Calculated properties

At the transition-state theory on HSE06-D3(BJ)//r²SCAN+rVV10 with a ωB97M-V cluster correction level, the reaction O-H* + CoCp2 → O-Co(C5H5)* + CpH (first ligand exchange) on α-cristobalite SiO2(101) with 4.9 single silanols per nm² (1.63 nm² cell) (remark: r2SCAN+rVV10 missed its lab check on barriers; a higher saddle may lie on the way; a spin crossing wasn't calculated; the products lie above the transition state) shows a log k (base 10, s⁻¹) referenced to the adsorbed state, T = 100 °C of -3.2, a log k (base 10, s⁻¹) referenced to the adsorbed state, T = 200 °C of 0.1, a log k (base 10, s⁻¹) referenced to the adsorbed state, T = 300 °C of 2.2 and a log k (base 10, s⁻¹) referenced to the adsorbed state, T = 400 °C of 3.7.